InGaZnO$_{4}$ in the amorphous state, O atom (bonded to 4 Zn; 2.17 Å from the defect) at interstitial H (charge -1; as a hydroxyl; nearest metals Zn at 2.3 Å, In at 2.4 Å, Zn at 2.4 Å, Zn at 2.5 Å and Zn at 2.8 Å) by HSE06 on r²SCAN geometries (remark: such values missed their lab check; a learned potential made the glass; it may ionize in a larger cell; metals trap two of the electrons, and in HSE06 such forms are almost never as stable as charge +1; includes a lasting rearrangement of the glass) -> ¹⁷O quadrupole coupling constant (C_Q) 1.85 MHz